Sr2N (#166), in the unit cell of Ca2N by rev-vdW-DF2 => DOS near EF (about ±0.2 eV) 0.359 states/eV per atom, mean Fermi velocity ⟨vF⟩ 4.243 10⁵ m/s
V4Mn (#87) by PBEsol => DOS near EF (about ±0.2 eV) 1.063 states/eV per atom
TiCu2Al (#194), ε_biax = +1.5% in the (0001) plane by PBEsol => DOS near EF (about ±0.2 eV) 0.431 states/eV per atom, strain energy per atom 5.547 meV/atom, average in-plane stress (tensile positive) 4.567 GPa
Ti5Cu4Al (#123) by r²SCAN => DOS near EF (about ±0.2 eV) 1.174 states/eV per atom